DFT results

Q: What does transition-state theory on rev-vdW-DF2//r2SCAN+rVV10 give for the reaction Mo(PhEt)2 → Mo(PhEt)* + PhEt (Mo(PhEt)2 = bis(ethylbenzene)molybdenum) on methylated a-SiO2 representing SiOCH, with surface densities of 2.8 nm⁻² for Si-CH3 and 1.4 nm⁻² for OH (10 Pa gas pressure, 1.45 nm² cell) (remark: this method missed its lab check on sticking probabilities; a higher saddle may lie on the way; a lower path may exist; an approximate top, which may be no true saddle; one patch of a glass that a learned potential made; the saddle covers only part of the step; the saddle may be that of another motion; the slab may have a lower form; with estimated vibrations)?
A: The lg(r_net / s⁻¹) per site, competing pathways excluded, T = 150 °C is -25.1, the lg(r_net / s⁻¹) per site, competing pathways excluded, T = 250 °C is -20.0, the lg(r_net / s⁻¹) per site, competing pathways excluded, T = 350 °C is -16.6 and the lg(r_net / s⁻¹) per site, competing pathways excluded, T = 450 °C is -14.2.

Q: What does transition-state theory on optB88-vdW//r2SCAN+rVV10 give for the reaction N-H* + HfCpCl3 → N-Hf(C5H5)Cl2* + HCl (HfCpCl3 = trichloro(cyclopentadienyl)hafnium) at a full inhibitor layer of acetic acid (bound by AcOH + NH2* → C2H3O2* + NH3; 4.3 per nm²) on amorphous Si3N4 film surface with NH2 and NH site densities of 4.3 and 4.3 nm⁻², respectively (10 Pa gas pressure, 1.16 nm² cell) (remark: not checked against measurements; its edge-sharing tetrahedra may be unusually reactive; one patch of a glass that a learned potential made; the slab has a lower form; with estimated vibrations)?
A: The lg(r_net / s⁻¹) per site, competing pathways excluded, T = 150 °C is -11.7, the lg(r_net / s⁻¹) per site, competing pathways excluded, T = 250 °C is -10.2 and the lg(r_net / s⁻¹) per site, competing pathways excluded, T = 350 °C is -9.1.